| crystal | system | theory | remark | result |
|---|---|---|---|---|
| M-phase (P21/c) Hf0.5Zr0.5O2 (110) film with 8 layers of metal ions and vacuum on both sides | clean slab, biaxial strain ε = -1.5%, Hf planes alternating with Zr planes | r2SCAN+rVV10 | this method missed its lab check | relative change in interlayer spacing from the bulk value for cation layers 7 and 8 (layer 1 at the face with the higher vacuum level) -15.2 % |
| vacuum-separated HfO2 (011) slab containing 8 cation planes and constructed from the non-centrosymmetric orthorhombic structure (space group Pca2_1) | polarization along c, NH substituted for O on both surfaces, 3 per surface per 37 Å² cell | r2SCAN+rVV10 | not checked against measurements | relaxation of the metal-layer spacing d_7,8 compared with the bulk crystal (first layer on the positive side of the polarization) -11.1 % |
| a free-standing (011) film of 8 cation layers cut from polar orthorhombic (Pca21) ZrO2 | polar axis c, with 3 × (O replaced by NH) on each face per 38 Å² cell | r2SCAN+rVV10 | not checked against measurements; it may have no barrier to the lower form; only metastable | relaxation of the metal-layer spacing d_7,8 compared with the bulk crystal (first layer on the positive side of the polarization) -11.7 % |